Hf3Zr (Pmm2, orthorhombic) | DFT (PBEsol) | a-axis length 3.170 Å | lattice constant b 5.024 Å | c 5.481 Å | density 11.92 g/cm^3 | nearest-neighbor distance averaged over all atoms 3.105 Å | shortest Hf–X distance (X in the first shell) 3.102 Å
Cd3S2Se (P2/m, monoclinic), -2.4% biaxial strain in the (001) plane | DFT (PBEsol) | a-axis length 6.564 Å | lattice constant b 3.780 Å | c 9.733 Å | density 6.607 g/cm^3 | nearest-neighbor distance averaged over all atoms 2.696 Å | shortest Cd–X distance (X in the first shell) 2.666 Å
FePdCo2 (I4/mmm, tetragonal), +2.4% biaxial strain in the (001) plane | r2SCAN meta-GGA | a-axis length 3.749 Å | c 7.120 Å | density 9.294 g/cm^3 | nearest-neighbor distance averaged over all atoms 2.585 Å | shortest Fe–X distance (X in the first shell) 2.585 Å | longest Fe–neighbour distance in the first coordination sphere 2.651 Å
V3MoO6 (R3, rhombohedral), +0.8% biaxial strain in the (0001) plane | r2SCAN meta-GGA (remark: doubtful) | a-axis length 5.014 Å | c 14.26 Å | density 5.534 g/cm^3 | nearest-neighbor distance averaged over all atoms 1.978 Å | shortest O–X distance (X in the first shell) 1.955 Å | longest O–neighbour distance in the first coordination sphere 2.123 Å
PtNiCu3 (R3m, rhombohedral) | DFT (PBEsol) | a-axis length 2.609 Å | c 30.85 Å | density 12.17 g/cm^3 | nearest-neighbor distance averaged over all atoms 2.507 Å | shortest Pt–X distance (X in the first shell) 2.609 Å | longest Pt–neighbour distance in the first coordination sphere 2.656 Å
alpha-Si3N4 (P31c) | DFT (PBE) | a-axis length 7.834 Å | c 5.678 Å | density 3.087 g/cm^3 | nearest-neighbor distance averaged over all atoms 1.745 Å | shortest N–X distance (X in the first shell) 1.739 Å | longest N–neighbour distance in the first coordination sphere 1.766 Å; vs measured: a = 7.759, c = 5.613 Å (α), density 3.19 g/cm³ (α, powder, X-ray density, X-ray diffraction)
InBP2 (R3m), -1.2% biaxial strain in the (0001) plane | DFT (PBE) | a-axis length 3.639 Å | c 19.03 Å | density 4.283 g/cm^3 | nearest-neighbor distance averaged over all atoms 2.129 Å | shortest P–X distance (X in the first shell) 1.941 Å | longest P–neighbour distance in the first coordination sphere 2.185 Å
rock-salt nickel monoxide | DFT-LDA (remark: doubtful) | a-axis length 4.049 Å | density 7.475 g/cm^3 | nearest-neighbor distance averaged over all atoms 2.024 Å; vs measured: a = 4.177 Å (fcc), density 6.67 g/cm³ (slightly nickel-deficient)
La2FeAlO6 (P4/mmm) | DFT (PBE) | a-axis length 5.419 Å | c 3.790 Å | density 6.814 g/cm^3 | nearest-neighbor distance averaged over all atoms 2.055 Å
CdHfP2 (R3m, rhombohedral), at 1 GPa | DFT (PBE) | a-axis length 4.251 Å | c 19.45 Å | density 5.773 g/cm^3 | nearest-neighbor distance averaged over all atoms 2.477 Å | mean distance d_avg of the 4 nearest atoms from the Cd site 2.581 Å
WMoC (R3m, rhombohedral) | DFT (PBEsol) | a-axis length 2.959 Å | c 14.50 Å | density 13.23 g/cm^3 | nearest-neighbor distance averaged over all atoms 2.109 Å
Cu7Zn (P2/m, monoclinic), -1% uniaxial strain along [100] | DFT (PBEsol) | a-axis length 4.346 Å | lattice constant b 2.556 Å | c 8.438 Å | density 9.199 g/cm^3 | nearest-neighbor distance averaged over all atoms 2.515 Å | shortest Zn–X distance (X in the first shell) 2.521 Å
MnNiF4 (Cmmm, orthorhombic), -0.8% uniaxial strain along [100] | DFT (PBEsol) | a-axis length 6.644 Å | lattice constant b 6.743 Å | c 3.169 Å | density 4.435 g/cm^3 | nearest-neighbor distance averaged over all atoms 2.019 Å | shortest Ni–X distance (X in the first shell) 1.999 Å
Cu2HgSnSe4 (I-4), +2% biaxial strain in the (001) plane | DFT (PBE) | a-axis length 5.998 Å | c 11.55 Å | density 6.093 g/cm^3 | nearest-neighbor distance averaged over all atoms 2.504 Å | shortest Cu–X distance (X in the first shell) 2.437 Å | longest Cu–neighbour distance in the first coordination sphere 2.471 Å; vs measured: unstrained Cu2HgSnSe4 (tetragonal, I-42m): density 6.514 g/cm³ (calculated from X-ray lattice parameters)
Cd2HfSnO6 (I4/m, tetragonal) | DFT (PBE) | a-axis length 5.677 Å | c 8.037 Å | density 7.925 g/cm^3 | nearest-neighbor distance averaged over all atoms 2.131 Å
BaCa2F6 (P-3m1, trigonal), +1.6% biaxial strain in the (0001) plane | DFT (PBEsol) | a-axis length 4.107 Å | c 19.33 Å | density 3.898 g/cm^3 | nearest-neighbor distance averaged over all atoms 2.366 Å | shortest F–X distance (X in the first shell) 2.266 Å | longest F–neighbour distance in the first coordination sphere 3.155 Å
Lu2CaS4 (Fd-3m, cubic) | DFT (PBE) | a-axis length 11.33 Å | density 4.737 g/cm^3 | nearest-neighbor distance averaged over all atoms 2.696 Å; vs measured: Lu2CaS4 (Yb3S4 type, Pnma): density 5.43 g/cm³ (X-ray density, X-ray diffraction)
TiHfCN (R3m, rhombohedral), +3% uniaxial strain along [0001] | DFT (PBEsol) | a-axis length 3.106 Å | c 15.71 Å | density 9.583 g/cm^3 | nearest-neighbor distance averaged over all atoms 2.198 Å | shortest Hf–X distance (X in the first shell) 2.255 Å | longest Hf–neighbour distance in the first coordination sphere 2.256 Å
LiPb2O6I (Fm-3m, cubic) | DFT (PBE) | a-axis length 8.081 Å | density 8.110 g/cm^3 | nearest-neighbor distance averaged over all atoms 2.118 Å | shortest O–X distance (X in the first shell) 1.903 Å | longest O–neighbour distance in the first coordination sphere 2.137 Å
L10 platinum manganese, +3% biaxial strain in the (001) plane | DFT (PBEsol) (remark: doubtful: the run may have ended in a false, metastable or unconverged electronic or spin state) | a-axis length 2.826 Å | c 3.571 Å | density 14.56 g/cm^3 | nearest-neighbor distance averaged over all atoms 2.680 Å | shortest Mn–X distance (X in the first shell) 2.680 Å | longest Mn–neighbour distance in the first coordination sphere 2.826 Å; vs measured: unstrained MnPt (β1, primitive tetragonal, P4/mmm): a = 2.827 Å (50 at.% Pt, c/a = 1.298, X-ray diffraction)
Li2ZnSnSe4 (I-4), +2% biaxial strain in the (001) plane | DFT (PBE) | a-axis length 6.104 Å | c 11.12 Å | density 4.117 g/cm^3 | nearest-neighbor distance averaged over all atoms 2.528 Å | shortest Sn–X distance (X in the first shell) 2.576 Å | longest Sn–neighbour distance in the first coordination sphere 2.576 Å; vs measured: unstrained Li2ZnSnSe4 (monoclinic, Pc): density 4.362 g/cm³ (calculated from X-ray cell)
SbVSe4 (P-6m2, hexagonal), +1% uniaxial strain along [11-20] | PBE+D3(BJ) | a-axis length 3.468 Å | c 12.81 Å | density 6.044 g/cm^3 | nearest-neighbor distance averaged over all atoms 2.652 Å | shortest Sb–X distance (X in the first shell) 2.775 Å | longest Sb–neighbour distance in the first coordination sphere 2.780 Å
Sn2WSiO8 (R3m, rhombohedral), at 1 GPa | r2SCAN meta-GGA | a-axis length 5.793 Å | c 32.36 Å | density 3.058 g/cm^3 | nearest-neighbor distance averaged over all atoms 1.751 Å | shortest Si–X distance (X in the first shell) 1.589 Å | longest Si–neighbour distance in the first coordination sphere 1.627 Å
TaNbP2 (Imm2), +1.2% biaxial strain in the (010) plane | DFT (PBE) | a-axis length 3.373 Å | lattice constant b 3.314 Å | c 11.56 Å | density 8.630 g/cm^3 | nearest-neighbor distance averaged over all atoms 2.549 Å | shortest Ta–X distance (X in the first shell) 2.544 Å